HSE06-D3(BJ)//r2SCAN+rVV10 predicts that the reaction Cu* + 2 Cl* + dmpe(g) → Cu vacancy + CuCl2(dmpe)(g) (dmpe = 1,2-bis(dimethylphosphino)ethane) at a top Cu atom (originally bonded to 4 Cl) on CuCl₂(001) surface (1.67 nm² cell) (remark: not checked against measurements; a lower magnetic state may exist; its electronic state is in doubt) has an overall reaction energy, normalized per atom removed of 1.42 eV.
transition-state theory on PBEsol with r2SCAN+rVV10's prefactor gives the Fe monomer at an A step (square microfacet) on Os(0001) (remark: the same calculation in r2SCAN+rVV10 missed its lab check on barriers) a hopping rate per path for step descent at 25 °C of 100 s⁻¹, a hopping rate per path for step descent at 100 °C of 13000 s⁻¹, a hopping rate per path for step descent at 250 °C of 3.3e+06 s⁻¹ and a hopping rate per path for step descent at 400 °C of 7.1e+07 s⁻¹.
DD-PBE0 on HSE06 geometries gives the Mg_{Hf}–Cuᵢ center in monoclinic HfO₂ [P2₁/c, monoclinic] (charge +2, spin 1/2, about C1 symmetry, nucleus: Cu with 4 O at 1.81 to 1.84 Å, 1 Mg at 2.49 Å and 1 Hf at 2.65 Å, part of the defect, 3.57 Å from the atom with the most spin) a local spin population from Voronoi analysis of -0.001 electrons.
HSE06-D3(BJ)//r2SCAN+rVV10 predicts that the etch step *AlF2 + *O + HF(g) + HF(g) → *AlF2-F + *O-H + HF(g) (HF splitting its H-F bond over AlF2 and O, with a second HF as the proton's relay) on fluorinated α-Al₂O₃(0001) with 5.1 terminal and 5.1 bridging F per nm² (1.37 nm² cell) (remark: not checked against measurements; other bonds change too; the product isn't quite the equation's) has a ΔE_rxn with reactants and products at infinite separation of -0.28 eV and an energy of the adsorbed products relative to the separated reactants of -0.82 eV.
r2SCAN+rVV10 gives the reaction In-O + H2 → In-H + H-O of one molecule with one In-O bond in In₂O₃ in non-crystalline form (at one 2.23 Å bond picked as typical, with the attacked In bonded to 6 O, and the leaving O to 4 In at angles of 101°, 103° and 114° to the bond) (remark: a learned potential made the glass; reducing the cations instead may be far more favourable; rough, as the saddle's unstable mode wasn't resolved) a ZPE(TS) − ZPE(free gas) − ZPE(empty glass) of 0.20 eV.
r2SCAN on HSE06 geometries predicts that magnesium replacing silicon complexed with vanadium replacing silicon in 4H-SiC (4H polytype, charge 0, spin 1/2, on the hexagonal site of Si and the quasi-cubic site of Si, about C1 symmetry, nucleus: V with 4 C at 1.82 to 1.94 Å, part of the defect, 4.98 Å from the atom with the most spin) (remark: transition-metal guests' couplings missed their lab check) has an isotropic part of the ⁵¹V A tensor of 2.16 MHz and an axial anisotropy (A∥ − A_iso)/2 of the ⁵¹V hyperfine tensor of -0.66 MHz.
harmonic transition-state theory on optB88-vdW//rev-vdW-DF2 gives the reaction Mo(PhMe)2* → Mo(cyclo[C(CH2)CHCHCHCHCH])(PhMe)* + H* on Mo(110) precovered with 9.1 NH per nm² (1.75 nm² cell) (remark: the same calculation in rev-vdW-DF2 missed its lab check on clean surfaces' barriers; the layer has a lower arrangement that the search missed; the barrier may be too high, as the path starts above the reactants' lowest state; the layer rearranges into a higher form than its reference, and a lower one may exist; any barrier to entering the layer is left out; may be too fast, as any rise to the separated fragments isn't counted) a log10(reaction probability per collision from the gas) at 300 °C, site blocking by the layer ignored of -4.8.
DD-PBE0 gives nitrogen incorporated in place of oxygen in an amorphous oxide of In, Ga and Zn in the atomic ratio 4:1:1 (at an O site originally bonded to In at 2.04 Å, In at 2.09 Å, In at 2.12 Å) (remark: a learned potential made the glass; not checked against measurements, and a related check on crystals missed; one site in one model) a (+1/-1) level's depth below the conduction band minimum of 0.49 eV.
DFT-r2SCAN predicts that an O atom (bonded to 1 In and 2 Ga; 2.93 Å from the defect) at an O vacancy (charge 0; the missing O was bonded to 1 In and 2 Ga; nearest metals Ga at 1.5 Å, Ga at 1.7 Å, In at 2.7 Å, Ga at 3.3 Å and Zn at 3.6 Å) in In-Ga-Zn oxide (amorphous, 3:2:1 metal atomic ratio) (remark: not checked against measurements; a learned potential made the glass; with the core hole its sign may differ) has an initial-state O 1s core-level binding energy shift relative to the O average in the defect-free film of 0.04 eV and an initial-state O 1s core-level shift (CLS) from the same atom's binding energy in the pristine structure of -0.22 eV.
HSE06 ΔSCF on r2SCAN+rVV10 geometries predicts that a surface O atom (bonded to 3 La, and to Ta of the adsorbate; 0.2 Å below the adsorbate-free surface's top heavy atom) beside the adsorbed product of the step O-H* + O-Ta(NMe2)4* → (O)2Ta(NMe2)3* + HNMe2 (earlier: Ta(NMe2)5 binds at O-H and loses NMe2 as HNMe2) on hexagonal La₂O₃(0001) hydroxylated to 10.0 OH groups/nm² (coverage 0.83 per nm²) (remark: its lab check passed, but had no case like this; one of several forms of this termination; the surface is metastable, as it has a lower form; the substrate's O line converged slowly; the product may have lower forms; a little less sure, as it converged slowly) has an O 1s relative binding energy (substrate line set to zero) of 0.51 eV.
r2SCAN-D4//ωB97X-D3(BJ) predicts that the gas-phase abstraction Sc(acac)3 + H → Sc(CH3C(O)CHC(CH2)O)(acac)2 + H2 (acac: acetylacetonate) (remark: the same calculation in ωB97M-V missed its lab check on activation energies) has a Δ‡H at 298 K (doublet PES, referenced to separated reactants) of -3.3 kJ/mol.
HISS predicts that the C_{Si}–Ge_{Si} center in alpha-quartz SiO₂ (net spin 0 μB at charge 0 and 1 μB at charge -1) (remark: one charge is never the lowest (negative U); one vibration describes it poorly; such values missed their lab check) has a Huang–Rhys factor S for relaxation in charge state 0 from the geometry of charge state -1 of 97, a 1D effective phonon energy ħΩ, charge 0, 0/-1 CCD of 27 meV, a 1D effective phonon energy ħΩ, charge -1, 0/-1 CCD of 32 meV and an emission FWHM at 0 K for hole capture in charge state -1 of 0.71 eV.
r2SCAN+rVV10 gives the reaction Ca-O + HF → Ca-F + H-O of one molecule with one Ca-O bond in CaMgSi₂O₆ in non-crystalline form (at one 2.45 Å bond picked for a low product, with the attacked Ca bonded to 5 O, and the leaving O to 1 Si, 1 Mg and 1 Ca at angles of 98° and 137° to the bond) (remark: a learned potential made the glass; other bonds change too; the molecule falls apart with no barrier) a ZPE correction to the reaction energy (from the gas-phase molecule and pristine glass) of 0.12 eV.
harmonic transition-state theory on optB88-vdW//rev-vdW-DF2 gives the decomposition of SiH₂I₂* to SiHI₂* + H* over Ni/Si-terminated NiSi(111) in the presence of coadsorbed PF₃ (2.6 nm⁻²) (1.16 nm² cell) (remark: the same calculation in rev-vdW-DF2 missed its lab check on clean surfaces' barriers; an adsorbed state may be short-lived; the barrier may be too high, as the path starts above the reactants' lowest state; the layer rearranges into a higher form than its reference, and a lower one may exist) a common logarithm of the rate constant of the back reaction in s⁻¹ per site, at 300 °C and unit coverages of -4.7.
DFT-HSE06 predicts that the F_{N}–Sn_{Ga} center in GaN (in its lowest form at each charge) (remark: the pair may not be bound; its two charges lie on unlike sites or axes; not checked against measurements) has a (+3/+1) level relative to the valence band maximum of 1.27 eV, a pressure derivative of the (+3/+1) level position above the valence-band maximum of -12 meV/GPa and a ∂(E_CBM − ε(+3/+1))/∂P of 50 meV/GPa.
RPBE on r2SCAN geometries gives Pd on W's site in WN [Pm-3m] (rich limits set by the pure elements or spontaneous vacancies, ignoring other compounds) (remark: not checked against measurements) a Pd impurity formation energy in the W-rich limit, referenced to bulk Pd of 3.20 eV and a Pd impurity formation energy in the N-rich limit, referenced to bulk Pd of 2.73 eV.
HISS gives V_Si near the interface of SiO₂ on strain-relaxed Si₀.₇₅Ge₀.₂₅(001) (3.8 Å into the Si0.75Ge0.25 from interface 1, at a site bonded to 1 Ge + 3 Si) (remark: one site in one model; one charge is only metastable; includes a wider rearrangement of the stack; the defect moves or rebonds away from this site; not converged with the cell's size; the same calculation in HSE06 missed its lab check) a (0/-1) charge transition level above the VBM of Si₀.₇₅Ge₀.₂₅ of 1.61 eV.
DFT-HSE06 gives the O_{P}–V_{Ga} center in GaP (charge 0, spin 1, about C3v symmetry, nucleus: Ga with 4 P at 2.36 to 2.39 Å, 2.36 Å from the atom with the most spin, mean of 6 alike) (remark: the isotropic part lacks core polarization) an isotropic hf interaction constant a of ⁶⁹Ga of -9.14 MHz and an axial hyperfine coupling constant b of ⁶⁹Ga (with A∥ = a + 2b) of 3.37 MHz.
harmonic transition-state theory on RPBE//rev-vdW-DF2 gives N₂H₄(ads) → NH₂NH(ads) + H(ads) on Ir(211) with 1.6 nm⁻² of preadsorbed hexafluoroacetylacetonate (1.82 nm² cell, hfac: hexafluoroacetylacetonate) (remark: any barrier to entering the layer is left out) a log10(reaction probability per collision from the gas) at 300 °C, site blocking by the layer ignored of 0.0.
r2SCAN ΔSCF gives a Ga atom (neighbours O at 1.84, 1.94, 1.95 and 2.01 Å; H at 1.64 Å; nearest metal Ga at 3.06 Å; 1.64 Å from the defect) at an O vacancy holding one H (charge +1; as H on metal; the missing O was bonded to 1 In and 2 Ga; nearest metals Ga at 1.9 Å, In at 2.2 Å, Ga at 2.3 Å, Ga at 3.1 Å and Ga at 3.7 Å) in amorphous oxide of In and Ga in the atomic ratio 1:2 (remark: not checked against measurements; a learned potential made the glass; without the cell's charged background, about 0.2 eV higher per unit of positive charge) a Ga 2p chemical shift in binding energy, referenced to the average of all Ga sites in the defect-free film of 0.41 eV.
PBEsol + harmonic transition-state theory on rescaled r2SCAN geometries and vibrations predicts that S migration by the interstitial mechanism in Ni3Si [Pm-3m] (under 1 bar of S2, as if the solution stayed dilute and no compound formed) (remark: not checked against measurements; the small cell strains the interstitial, raising its energy; the small cell strains the saddle, raising its energy; one hop wasn't confirmed by a DFT saddle, so a barrier may be higher) has a log10 permeability in atoms/(m·s) at 100 °C of -31.2, a log10 permeability in atoms/(m·s) at 400 °C of -9.4 and a log10 permeability in atoms/(m·s) at 800 °C of 0.6.
DFT-HSE06 gives the W_{Hf}–Hᵢ center in HfZrO₄ [Pc, monoclinic] (polar orthorhombic phase, Hf and Zr in alternate (001) planes, charge -2, spin 1/2, about C1 symmetry) a net spin magnetization summed over all H sites of 0.03 electrons, a net spin magnetization summed over all Hf sites of 0.00 electrons, a net spin magnetization summed over all O sites of 0.17 electrons, a net spin magnetization summed over all W sites of 0.79 electrons and a net spin magnetization summed over all Zr sites of 0.01 electrons.
r2SCAN+rVV10 gives the band of the bend of CH bonded to two C and Rh (mixed with the bend of CH bonded to two C and Ru; the 6th highest in wavenumber of 6 such; 4 modes per cell) at the reacting site after the step RuCp2 → Ru(C5H5)* + C5H5* on bare Rh(111) surface (1.0 nm² cell) (remark: such values missed their lab check in r2SCAN+rVV10; the product may have lower forms) an intensity-weighted harmonic frequency ΣI_iω_i/ΣI_i of 788 cm^-1 and a harmonic frequency with H replaced by D of 593 cm^-1.
detailed balance with unit sticking on rev-vdW-DF2 predicts that Al(CH3CH(CH2)CH3)2(Me-amd) adsorbed on Al/Cu-terminated η2-CuAl(001) (axes b < c < a) (Me-amd: N,N'-dimethylacetamidinate) (remark: this method missed its lab check on binding energies; some starts fell apart, so it may be short-lived) has a log10 of the rate constant for desorption in s⁻¹ at 200 °C of 1.1, a log10 of the rate constant for desorption in s⁻¹ at 300 °C of 4.8 and a log10 of the rate constant for desorption in s⁻¹ at 400 °C of 7.3.
DFT-HSE06 predicts that B_Si + H near the HfO₂/Si(001) interface (0.0 Å into the amorphous HfO2 from interface 1, the upper (001) face of Si against HfO2) (remark: one site in one model; a metastable level; the passivant doesn't stay bonded at the defect; this method missed its lab check) has an Et − Ev (-1/-2), Si of 0.34 eV.
transition-state theory on HSE06-D3(BJ)//r2SCAN+rVV10 with a CCSD(T) cluster correction gives the etch step (*N)SiF3 + HF(g) → *NH + SiF4(g) (HF breaking the last Si-N back bond, with a neighbouring group of the surface as the proton's relay; once the site has reacted with 2 HF) on (0001) surface of β-Si₃N₄ terminated by OH (6.0 nm⁻²) and NH (6.0 nm⁻²) (1.50 nm² cell) (remark: r2SCAN+rVV10 missed its lab check on barriers; a lower path may exist; the surface is metastable, as it has a lower form) a base-10 logarithm of the reaction rate in s⁻¹ per unoccupied site, starting from the gaseous reactant at 1 Torr and 25 °C of -27.0, a base-10 logarithm of the reaction rate in s⁻¹ per unoccupied site, starting from the gaseous reactant at 1 Torr and 250 °C of -14.5, a base-10 logarithm of the reaction rate in s⁻¹ per unoccupied site, starting from the gaseous reactant at 1 Torr and 600 °C of -7.9, a log10 of the rate constant in s⁻¹ for reaction from the adsorbed state at 25 °C of -25.1, a log10 of the rate constant in s⁻¹ for reaction from the adsorbed state at 250 °C of -9.1 and a log10 of the rate constant in s⁻¹ for reaction from the adsorbed state at 600 °C of -0.7.
ωB97M-V/SMD//B3LYP-D4 with no outer waters predicts that the [Bi(SO₄)(OH)(H₂O)₅] species in an aqueous medium (distorted pentagonal bipyramidal, singlet, ligand bound by 1 sulfuryl O; ligand, in any protonation state: sulfate) has a q_IAO(Bi) of 1.76 e, a Σq_IAO over the SO₄ ligand of -1.58 e, a mean IAO fragment charge per aquo ligand of 0.08 e, a hydroxide ligand IAO charge of -0.57 e and an intrinsic atomic orbital (IAO) charge of the most positive hydrogen of 0.429 e.
HSE06 on r2SCAN geometries predicts that an O atom (bonded to 2 In and 2 Ga; 3.89 Å from the defect) at interstitial H (charge +1; as a hydroxyl; nearest metals Zn at 2.3 Å, In at 2.4 Å, Ga at 2.6 Å, In at 2.6 Å and Ga at 2.8 Å) in In-Ga-Zn oxide (amorphous, 1:2:1 metal atomic ratio) (remark: such values missed their lab check; a learned potential made the glass; the sign means little, as η is near 1) has a ¹⁷O NMR quadrupolar coupling parameter C_Q of -1.81 MHz.
RPBE//rev-vdW-DF2 predicts that the reaction W(C6H6)2(g) + 12/17 (CH3)3CNH2(g) → W(s) + 42/17 chd(g) + 6/17 N2(g) (chd: 1,3-cyclohexadiene) (remark: this method missed its lab check, putting depositions too far uphill) has a reaction energy (electronic) of -0.72 eV, a reaction free energy at 200 °C with each gas at 1 bar of -1.68 eV, a reaction free energy at 300 °C with each gas at 1 bar of -1.87 eV and a reaction free energy at 400 °C with each gas at 1 bar of -2.06 eV.
DFT-PBEsol predicts that adsorbed atomic O on the (110) surface of NiAl [Pm-3m] (unreconstructed, with the step along [1-11], on the vicinal (5 4 -1) surface with terraces 10.5 Å wide, one O per 9.9 Å of step, with O at the step, bonded to 1 Al of the step's edge, 1 Al of the terrace and 1 Ni of the terrace) (remark: not checked against measurements; on a coarse k-mesh; may be a saddle) has a relative energy ΔE with respect to the preferred site at the step of 0.40 eV.
DFT-HSE06 predicts that Si-for-Se substitution in a freestanding 1T-phase HfSe₂ monolayer (remark: a charge is only barely stable) has a maximum stable defect charge q_max of 2 e and a most negative stable charge state of -2 e.
DFT-HSE06 gives Ru_{Ge} in argutite (GeO₂) (net spin 2 μB at charge 0 and 1 μB at charge -1) (remark: such barriers missed their lab check, and real ones can be far lower) a classical electron capture barrier at charge 0 from the configuration coordinate diagram of 0.01 eV, a Marcus-theory energy barrier to electron capture, initial charge 0 of 0.01 eV, a classical activation energy for hole capture at charge -1, from the CC diagram of 1.59 eV and a nonradiative hole capture barrier in the Marcus approximation, charge state -1 before capture of 1.58 eV.